Simulation summary

In5PAs4 (I-4, no. 82), -3% axial strain in the [100] direction by PBE+D3(BJ) => elastic strain energy 3.950 meV per atom, σ_uniaxial (tensile > 0) -1.477 GPa
MgZnO2 (P3m1), +1% biaxial strain in the (0001) plane by rigid-ion Morse (force field) => elastic strain energy 1.041 meV per atom, avg. in-plane stress (+ = tension) 1.338 GPa
selenium (P3121, no. 152), +1% axial strain in the [11-20] direction by PET-OMAD-S+D3(BJ) (machine-learned potential) => elastic strain energy -0.163 meV per atom, σ_uniaxial (tensile > 0) 0.115 GPa
vanadium ruthenium cobalt silicide V2RuCoSi2 (R-3m, no. 166), ε_biax = -0.5% in the (0001) plane by SevenNet-0 (machine-learned potential) => elastic strain energy 0.446 meV per atom, avg. in-plane stress (+ = tension) -0.911 GPa
Li6SiWTe8 (P-42m), +1.6% biaxial strain in the (001) plane by r2SCAN+rVV10 => elastic strain energy 1.021 meV per atom, avg. in-plane stress (+ = tension) 0.290 GPa
In6PtGe2O9 (Fm-3m, no. 225), ε_biax = +1.5% in the (001) plane by DFT-PBE => elastic strain energy 2.684 meV per atom, avg. in-plane stress (+ = tension) 2.163 GPa
gallium aluminum nitride GaAlN2 (P4/mmm, no. 123), -3% axial strain in the [001] direction by PET-OMAD-S (machine-learned potential) => elastic strain energy 7.533 meV per atom, σ_uniaxial (tensile > 0) -9.604 GPa
boron antimonide, two-dimensional structure, in-plane ε_xx = ε_yy = +2% by DFT-PBEsol => elastic strain energy 18.51 meV per atom, mean in-plane stress (σ_xx + σ_yy)/2 (negative in compression) 2.370 N/m
indium sulfide (R-3m, no. 166), ε_biax = +0.75% in the (0001) plane by r2SCAN+rVV10 => elastic strain energy 1.148 meV per atom, avg. in-plane stress (+ = tension) 1.130 GPa
cadmium mercury zinc selenide CdHgZn2Se4 (P3m1, no. 156), ε_biax = +1% in the (0001) plane by Stillinger-Weber (force field) => elastic strain energy 1.860 meV per atom, avg. in-plane stress (+ = tension) 1.183 GPa
Ta2Nb2AsP3 (Pmm2), -1.2% uniaxial strain along [100] by DFT-PBEsol => elastic strain energy 1.829 meV per atom, σ_uniaxial (tensile > 0) -3.033 GPa
WO3 (P4/nmm), +0.75% biaxial strain in the (001) plane by DFT-PBEsol => elastic strain energy 2.150 meV per atom, avg. in-plane stress (+ = tension) 3.574 GPa